OH-terminated α-cristobalite SiO$_{2}$(101) with 4.9 OH nm⁻² as single silanols, reaction O-Ta(NMe2)4* + H2O2 → O-Ta(NMe2)3(OOH)* + HNMe2 (co-reactant's ligand exchange; following O-H* + Ta(NMe2)5 → O-Ta(NMe2)4* + HNMe2; the grafted Ta is bonded to one O of the surface), in-plane supercell area of 1.63 nm² by transition-state theory on RPBE//r2SCAN+rVV10 (remark: r2SCAN+rVV10 missed its lab check on barriers; a lower path may exist) -> log10 of the rate of crossing the barrier in s⁻¹ (from the gas at 1 Torr, per free site, 100 °C) -3.0, log10 of the rate of crossing the barrier in s⁻¹ (from the gas at 1 Torr, per free site, 200 °C) -2.1, log10 of the rate of crossing the barrier in s⁻¹ (from the gas at 1 Torr, per free site, 300 °C) -1.5, log10 of the rate of crossing the barrier in s⁻¹ (from the gas at 1 Torr, per free site, 400 °C) -1.0, log10 of the rate constant of crossing the barrier in s⁻¹ (from the adsorbed state, 100 °C) 6.8